DFT results

Formula	System	Theory	Remark	Apparent activation energy relative to the gas-phase reactant [eV]
the reaction (CH3)2NNH2* → CH3N(CH2)NH2* + H* on Ru(0001) precovered with 1.3 dmpd per nm²	1.59 nm² cell, dmpd: 2,4-dimethylpentadienyl	r2SCAN+rVV10//rev-vdW-DF2	the same calculation in rev-vdW-DF2 missed its lab check on clean surfaces' barriers; any barrier to entering the layer is left out	-1.07